Pb7S4Se4Sn in Cmmm, -1.5% (100) biaxial strain
functional: r2SCAN
elastic strain energy: 4.398 meV/atom
mean in-plane stress σ_∥ (positive = tensile): -1.709 GPa

AgCu2Pt in P2/m, +1% (001) biaxial strain
functional: EAM (force field)
elastic strain energy: 2.022 meV/atom
mean in-plane stress σ_∥ (positive = tensile): 2.321 GPa

PtSrZn in Ima2, +1.6% biaxial (001) strain at constant perpendicular cell length
functional: SevenNet-l3i5 (machine-learned potential)
elastic strain energy: 4.681 meV/atom
mean in-plane stress σ_∥ (positive = tensile): 1.990 GPa

Cd2Zn3S3Se2 in R3m, +1.6% biaxial strain in the (0001) plane
functional: SevenNet-0 (machine-learned potential)
elastic strain energy: 3.813 meV/atom
mean in-plane stress σ_∥ (positive = tensile): 1.570 GPa

Co7Ge7PtSi in Cm, -1% (010) biaxial strain
functional: PET-OMat-S (machine-learned potential)
elastic strain energy: 1.121 meV/atom
mean in-plane stress σ_∥ (positive = tensile): -1.408 GPa

Co3Ni3Pt2 in P-4m2, -0.8% (001) biaxial strain
functional: SevenNet-l3i5 (machine-learned potential)
elastic strain energy: 1.511 meV/atom
mean in-plane stress σ_∥ (positive = tensile): -2.558 GPa

sodium niobate in Amm2, ε = -3% along [010], all other strain components zero
functional: PET-OMat-S (machine-learned potential)
elastic strain energy: 8.090 meV/atom
σ_uniaxial (tensile > 0): -6.857 GPa

KLaTi2O6 in Amm2, +2% biaxial strain in the (001) plane
functional: PBEsol
elastic strain energy: 10.32 meV/atom
mean in-plane stress σ_∥ (positive = tensile): 7.043 GPa